Computed values

[B2GP-PLYP-D3(BJ)//ωB97X-D3(BJ)] formation of the ion–neutral complex SF3Cl⁺ from SF4Cl by electron impact in the gas phase (other products: F + 2e⁻) (remark: not checked against measurements): thermochemical threshold energy at 0 K = 12.11 eV
[ωB97X-D3(BJ)] transition state of the gas-phase oxidative addition MoCp2 + SiH2Cl2 → MoH(SiHCl2)Cp2, triplet pathway: Si-H distance (breaking bond) = 1.64 Å, Si-H Mayer bond order (breaking bond) = 0.55, Mo-Si distance (forming bond) = 2.52 Å, Mo-Si Mayer bond order (forming bond) = 0.69, Mo-H distance (forming bond) = 1.98 Å, Mo-H Mayer bond order (forming bond) = 0.36
[ωB97M-V//ωB97X-D3(BJ)] the gas-phase dissociative ionization e⁻ + Ir(Me-amd)(cod) → Ir(cod)⁺ + Me-amd + 2 e⁻, Me-amd: N,N'-dimethylacetamidinato, cod: 1,5-cyclooctadiene (remark: not checked against measurements): thermochemical threshold energy at 0 K = 10.67 eV
[LC-ωPBE-D3(BJ)/SMD//B3LYP-D4] breaking of the Si–C bond in Si(OH)3-CH2SiH3 (model cluster for SiC or SiCO) by aqueous HF, microsolvated by 2 additional H2O, c(etchant) = 1 mol/L, dissociative path (remark: this method missed its lab check; the change with temperature is unreliable): log10 of the Eyring rate per bond in s⁻¹ (80 °C, 1 mol/L of etchant) = -12.3
[DFT-PBEsol] GaHf [Pbcm, orthorhombic], r2SCAN-optimized geometry, lattice parameters a > b > c: mean Fermi velocity = 2.95 ×10⁵ m/s
[r²SCAN on r²SCAN+rVV10 geometries] amorphous Al2O3 with a surface fluorine density of 7.2 nm⁻², surface F atom (bonded to Al; 1.5 Å below the surface's top heavy atom) (remark: one small patch, and a learned potential made the glass; the surface is metastable, as it has a lower form): Bader charge of F (ground state) = -0.84 e, Bader charge of F (with the core hole, counting its charge) = 0.02 e
[r²SCAN+rVV10] unsupported 6-cation-layer slab model of the rutile (P42/mnm) GeO2 (101) surface, 5 adsorbed H2O per face in a 2×1 cell (46 Å²) (remark: the same calculation in HSE06 missed its lab check; some molecules are loosely bound and turn easily; sensitive to the arrangement of H; the k-mesh can miss a band edge): ionisation energy (from the bulk band edge, mean of both faces) = 6.95 eV
[DFT-PBEsol] rutile cell of 8 TiO2 formula units with 2 Ti replaced with Ga and 1 O atom removed, lowest in energy of the configurations sampled, zero-stress P1 structure, undistorted rutile axes a ≤ b, monodomain at 0 K with strain held fixed (remark: the same calculation in r2SCAN+rVV10 missed its lab check; functionals disagree on whether it's polar; seems to include a switch that may be irreversible; the cell is polar, so this may be a frozen ferroelectric's response; undoped rutile TiO2 comes out much too soft): permittivity between fields of ±1 MV/cm (along b) = 135, polarization induced by 1 MV/cm (along b, in the stiffer sense) = 10.28 μC/cm², energy density stored at 1 MV/cm (along b, in the stiffer sense) = 5.04 J/cm³, polarization induced by 1 MV/cm (along b, in the softer sense) = 13.50 μC/cm², energy density stored at 1 MV/cm (along b, in the softer sense) = 3.32 J/cm³
[DFT (LDA)] Co substituting for Si at the Σ3 (112)[1-10] symmetric tilt grain boundary in fluorite CoSi2, 0.96 solute atoms per nm² (remark: the functionals differ on the solute's moment): magnetic moment of the Co solute = 0.46 μB
[scalar-relativistic ωB97M-V] Re–Re pair (neutral atoms, isolated), pair energy minus the sum of the isolated-atom energies, lowest state found (remark: not checked against measurements): interaction energy (1 Å apart) = 277.3 eV
[scalar-relativistic LDA] Y + Pt system (two neutral atoms in free space), collision: head-on, energy: CM frame, electronic state: lowest found (remark: not checked against measurements): distance of closest approach (at 300 eV) = 0.950 Å, distance of closest approach (at 1000 eV) = 0.715 Å, distance of closest approach (at 3000 eV) = 0.523 Å
[scalar-relativistic ωB97M-V] Ti + Se system (two neutral atoms in free space), pair energy minus the sum of the isolated-atom energies, lowest state found (remark: not checked against measurements): interaction energy (1.2 Å apart) = 47.12 eV, interaction energy (1.3 Å apart) = 30.55 eV, interaction energy (1.4 Å apart) = 18.77 eV, interaction energy (1.5 Å apart) = 10.64 eV, interaction energy (1.6 Å apart) = 5.242 eV, interaction energy (1.8 Å apart) = -0.686 eV
[RPBE on rescaled rev-vdW-DF2 geometries] Cl in place of one Ru atom 4.4 Å below the Ru(10-11) surface (remark: the same calculation in rev-vdW-DF2 missed its lab check on pure metals): substitution energy (Cl taken from gaseous HCl minus ½ H2, Ru returned to solid Ru) = 4.87 eV
[r²SCAN on HSE06 geometries] alpha-quartz silicon dioxide, interstitial H atom (H(i)), charge 0, spin 1/2, about C2 symmetry, nucleus: Si with 4 O at 1.61 Å, 3.62 Å from the atom with the most spin, mean of 2 alike (remark: this charge is never the stable one): net spin on the atom (in its Voronoi cell) = 0.002 electrons
[rev-vdW-DF2//r²SCAN+rVV10] amorphous Si3N4 film surface with NH2 and NH site densities of 4.3 and 4.3 nm⁻², respectively, reaction N-[C4H8O]* + RuCp2 → N-Ru(C5H5)* + [C4H8O]C5H5* (RuCp2 = bis(cyclopentadienyl)ruthenium) at a full inhibitor layer of butanal (bound by butanal → C4H8O*; 0.9 per nm²), in-plane cell area 1.16 nm² (remark: not checked against measurements; a higher saddle may lie on the way; from a constrained structure, not a true saddle; its edge-sharing tetrahedra may be unusually reactive; one patch of a glass that a learned potential made; the slab has a lower form): transition-state energy (relative to the separated reactants) = 2.94 eV, activation barrier (from the adsorbed state) = 3.74 eV
[hybrid DFT (HSE06)] an adatom of Au on free-standing monolayer SnS (puckered): highest stable charge = 1 e, lowest stable charge = -1 e
[PBE0-D3(BJ)//ωB97X-D3(BJ)] gas-phase dissociative ionization e⁻ + ZnCl(dmae) → Zn(dmae) + Cl⁺ + 2 e⁻, dmae: 2-dimethylaminoethoxo (remark: not checked against measurements): thermochemical threshold energy at 0 K = 17.63 eV
[r²SCAN+rVV10] SiN:H (amorphous, H content 20 at.%, model Si44N62H26), one Xe atom, lowest-energy interstitial site of one cell, centre 0.73 Å from the nearest pristine host atom, shortest contact with the host Xe···H 2.42 Å, static configuration (remark: the glass is a bond-switching model; counted from a lower form of the glass): harmonic wavenumber of the guest with the glass held still (highest mode) = 120 cm-1, harmonic wavenumber of the guest with the glass held still (2nd highest mode) = 80 cm-1, harmonic wavenumber of the guest with the glass held still (3rd highest mode) = 60 cm-1
[r²SCAN with spin–orbit coupling + Boltzmann transport with a constant mean free path] Pt4La3 [R-3, rhombohedral], cell and coordinates from the r²SCAN meta-GGA (remark: the same calculation in r2SCAN missed its lab check; the mean Hall coefficient's sign depends on the scattering that is assumed): ordinary weak-field Hall coefficient at 295 K (negative if electron-like) (field along a) = -4.99 ×10⁻¹⁰ m³/C, ordinary weak-field Hall coefficient at 295 K (negative if electron-like) (field along c) = 6.30 ×10⁻¹⁰ m³/C, ordinary weak-field Hall coefficient at 295 K (negative if electron-like) (averaged over directions) = -1.23 ×10⁻¹⁰ m³/C
[PBEsol on rescaled r²SCAN geometries] Cu (copper) [Fm-3m, cubic], Ru-Ru pair (Ru on Cu's site), 108-site supercell, pair separation 3.64 Å, lattice-site separation 3.57 Å, 4 common host neighbors (remark: the same calculation in r2SCAN missed its lab check on indium's pairs in Cu and Ag; the interaction reaches far, so further shells and periodic images may matter; may not be converged with the k-mesh): binding energy (positive if they attract) = -0.029 eV
[r²SCAN on r²SCAN+rVV10 geometries] bare Si(100) slab with p(2×2) dimer buckling, C atom (in C9H17HfN2; bonded to H, 2 C and Hf; one of 5 alike) of the adsorbed product of the step HfCp(NMe2)3 → Hf(C5H5)(NMe2)2* + NMe2*, θ = 0.85 nm⁻² (remark: the product may have lower forms): Bader charge of C (ground state) = -0.24 e, Bader charge of C (with the core hole, counting its charge) = -1.28 e, adsorbate's gain of Bader electrons with the core hole (which overstates the charge transfer) = 0.26, range of the initial-state C 1s shifts over the like atoms (highest less lowest) = 0.22 eV
[DFT (r2SCAN)] InGaZnO4 (indium gallium zinc oxide) [P2/m, monoclinic], Ga vacancy defect complexed with an interstitial H atom (Vac(Ga)–H(i)), Ga and Zn ordered in rows, charge -2, Cs symmetry, local vibrational mode: the highest of 3, mainly a stretch of O-H (remark: the neighbours' giving way would lower it by roughly 2%): anharmonic fundamental wavenumber (along this mode alone) = 3201 cm-1, anharmonic first-overtone wavenumber = 6167 cm-1, anharmonic fundamental wavenumber (with D in place of H) = 2377 cm-1, anharmonic H/D wavenumber ratio = 1.347, anharmonic change of the wavenumber (from the harmonic one) = -6.3 %
[DFT (r2SCAN)] amorphous In-Si-Zn oxide (In:Si:Zn = 3:1:2) (remark: a learned potential made the glass; not checked against measurements): mean coordination number of O = 3.46
[scalar-relativistic r²SCAN] Mg + I system (two neutral atoms in free space), most stable electronic state found: highest occupied orbital energy (1.1 Å apart) = -2.96 eV, highest occupied orbital energy (1.2 Å apart) = -3.09 eV, highest occupied orbital energy (1.3 Å apart) = -3.26 eV, highest occupied orbital energy (1.4 Å apart) = -3.45 eV, highest occupied orbital energy (1.5 Å apart) = -3.64 eV, highest occupied orbital energy (1.6 Å apart) = -3.81 eV
[r²SCAN+rVV10] polar orthorhombic (Pca21) ZrO2 with Gd on 6.25% of the cation sites and compensating vacancies on 1.56% of the O sites, (111) film, 0% epitaxial strain, one Zr30Gd2O63 SQS supercell: volume per cation site = 34.45 Å³, mean polar displacement of the anions from their fluorite sites = 0.259 Å, mean in-plane stress (positive if tensile) = 0.5 GPa
[scalar-relativistic CCSD(T)] Re + Bi system (two neutral atoms in free space), collision treated classically, repulsive wall only, lowest state found, as a function of relative translational energy (remark: not checked against measurements): momentum-transfer cross section (at 100 eV) = 6.19 Å², momentum-transfer cross section (at 300 eV) = 4.04 Å²
[r²SCAN+rVV10//rev-vdW-DF2] the reaction SiH2N(C(CH3)(NCH(CH3)2))(CH(CH3)2)* → iPr-amd* + SiH2* on Si-terminated NiSi2(111), iPr-amd: N,N'-diisopropylacetamidinate (remark: not checked against measurements): reaction energy (each species adsorbed separately) = 0.06 eV
[ωB97M-V//ωB97X-D3(BJ)] gaseous NO⁻, anion of: nitric oxide: ground-state spin multiplicity = 3
[TASK] an N vacancy near the interface of Al2O3 on GaN(0001), 1.5 Å into the GaN from interface 1, the Ga face, (0001), of GaN against Al2O3 (remark: one site in one model; a metastable level in HSE06; the defect moves or rebonds away from this site; includes a wider rearrangement of the stack; the same calculation in HSE06 missed its lab check): transition level above valence band of GaN (+3/+2) = 1.40 eV, transition level above valence band of GaN (+2/+1) = 0.58 eV
[PBE0-D3(BJ)//ωB97X-D3(BJ)] gaseous AsOCl2, name: dichlorooxoarsenic (remark: not checked against measurements): vertical ionization energy = 10.65 eV, adiabatic ionization energy = 9.66 eV, vertical electron affinity = 3.50 eV, adiabatic electron affinity = 4.09 eV, anion vertical detachment energy = 4.47 eV
[PBEsol ΔSCF on r²SCAN+rVV10 geometries] bare Mo(110) slab, F atom (bonded to H, and to Mo of the surface) of intact adsorbed HF, θ = 0.89 nm⁻² (remark: its lab check passed, but had no case like this; at best metastable, as a reacted form is lower): core-level F 1s binding energy (from the Fermi level, calibrated to one measured line) = 686.04 eV
[CCSD(T)//ωB97X-D3(BJ)] ionizing electron–AlH(PH3) collision producing AlH + PH3⁺ + 2e in the gas phase (remark: not checked against measurements): thermochemical threshold energy at 0 K = 10.03 eV